DFT results

rock salt scandium monosulfide in Fm-3m / DFT-r2SCAN / partial DOS of Sc 3d states at EF per eV and Sc atom: 0.88 / partial DOS of S 3p states at EF per eV and S atom: 0.066
LaNi2SnSb in P4/nmm / DFT-r2SCAN / partial DOS of La 5d states at EF per eV and La atom: 0.51 / partial DOS of La 4f states at EF per eV and La atom: 0.092 / partial DOS of Ni 3d states at EF per eV and Ni atom: 0.48 / partial DOS of Sn 5s states at EF per eV and Sn atom: 0.039 / partial DOS of Sn 5p states at EF per eV and Sn atom: 0.24 / partial DOS of Sb 5s states at EF per eV and Sb atom: 0.024
BaNiSi3 in I4mm / DFT-r2SCAN / partial DOS of Ba 5d states at EF per eV and Ba atom: 0.19 / partial DOS of Ni 3d states at EF per eV and Ni atom: 0.41 / partial DOS of Si 3p states at EF per eV and Si atom: 0.30
AgGaSn in Imm2 / DFT-r2SCAN / partial DOS of Ag 4d states at EF per eV and Ag atom: 0.058 / partial DOS of Ga 4s states at EF per eV and Ga atom: 0.065 / partial DOS of Ga 4p states at EF per eV and Ga atom: 0.24 / partial DOS of Sn 5s states at EF per eV and Sn atom: 0.055 / partial DOS of Sn 5p states at EF per eV and Sn atom: 0.34
Ca3PdGa3Si2 in P-62m / DFT-r2SCAN / partial DOS of Ca 3d states at EF per eV and Ca atom: 0.23 / partial DOS of Pd 4d states at EF per eV and Pd atom: 0.089 / partial DOS of Ga 4s states at EF per eV and Ga atom: 0.056 / partial DOS of Ga 4p states at EF per eV and Ga atom: 0.28 / partial DOS of Si 3p states at EF per eV and Si atom: 0.30
V5Si in Cmmm / DFT-r2SCAN / partial DOS of V 3d states at EF per eV and V atom: 0.81 / partial DOS of Si 3p states at EF per eV and Si atom: 0.13
LaPt3Ge in P4mm / DFT-r2SCAN / partial DOS of La 5d states at EF per eV and La atom: 0.76 / partial DOS of La 4f states at EF per eV and La atom: 0.11 / partial DOS of Pt 5d states at EF per eV and Pt atom: 0.33 / partial DOS of Ge 4s states at EF per eV and Ge atom: 0.076 / partial DOS of Ge 4p states at EF per eV and Ge atom: 0.46
In3Ga7Sn2 in P2/m / DFT-r2SCAN / partial DOS of In 5s states at EF per eV and In atom: 0.11 / partial DOS of In 5p states at EF per eV and In atom: 0.28 / partial DOS of Ga 4s states at EF per eV and Ga atom: 0.090 / partial DOS of Ga 4p states at EF per eV and Ga atom: 0.31 / partial DOS of Sn 5s states at EF per eV and Sn atom: 0.083 / partial DOS of Sn 5p states at EF per eV and Sn atom: 0.43